Task: estimate the r²SCAN+rVV10 result for ordered YTa<sub>0.5</sub>Nb<sub>0.5</sub>O<sub>4</sub> (Immm, no. 71) (remark: doubtful: it includes the strain energy of another functional's geometry).
Answer: formation energy -3.4 eV atom⁻¹